First-principles data

Q: What does r2SCAN give for YTa7O19 (P-6c2) (+1.5% biaxial strain in the (0001) plane)?
A: The volume is 12.6 Å³/atom.

Task: estimate the mBEEF result for LaMg$_{2}$As$_{2}$ (P$\bar{3}$m1) (biaxially strained by +3% in the (0001) plane).
Answer: volume 24.7 Å³/atom